Formula, Functional, Remark, Shortest bond from adsorbate Mo to surface Mo [Å], Shortest bond from adsorbate C to surface Mo [Å], Shortest bond from adsorbate H to surface Mo [Å], Shortest bond from adsorbate I to surface Mo [Å], Mo-C bond length within the adsorbate [Å], C-C bond length within the adsorbate [Å]
Mo(C₂H₄)I₃(ads) on Mo(110), rev-vdW-DF2, "some starts fell apart, so it may be short-lived", 2.48, 2.27, 2.03, 2.83, 2.29, 1.52